{"compound": "gas-phase dissociative electron attachment e⁻ + MoEtCl3 → MoCl3 + C2H5⁻", "method": "B2GP-PLYP-D3(BJ)//ωB97X-D3(BJ)", "remark": "not checked against measurements", "minimum energy thermochemically required for the reaction at 0 K [eV]": 2.63}
{"compound": "indium zinc oxide (amorphous, 1 In per 3 Zn)", "system": "O atom (neighbours Zn at 1.97 Å (which has 4 O), Zn at 2.00 Å (4 O), Zn at 2.02 Å (5 O), In at 2.11 Å (6 O)), pristine, quenched model 1, 1 eV broadening, energies calibrated against the measured ZnO peak", "method": "LAK with a full core hole on r²SCAN geometries", "remark": "not checked against measurements; a learned potential made the glass", "peak absorption cross section at the oxygen K edge (1st peak out of 3) [Mb]": 0.98, "cross section at the 2nd of 3 maxima in the O K-edge NEXAFS [Mb]": 0.78, "O K-edge absorption cross section at the 3rd of 3 peaks [Mb]": 0.47}
{"compound": "bare wurtzite ZnO(10-10)", "system": "ordered monolayer of the thiol C4H10S (R-SH → RS* + H*, R = butyl, H* on a surface anion), molecular coverage 4.47 nm⁻², 3 per periodic cell", "method": "optB88-vdW on rev-vdW-DF2 geometries", "remark": "not checked against measurements", "energy change per molecule on reaction of the gas with the uncoated surface (negative if energy is released) [eV]": -2.20}
{"compound": "dissociative ionization of gaseous AsCl2 into AsCl + Cl⁺ + 2 e⁻ by electron impact", "method": "r²SCAN-D4//ωB97X-D3(BJ)", "remark": "not checked against measurements", "minimum energy thermochemically required for the reaction at 0 K [eV]": 16.27}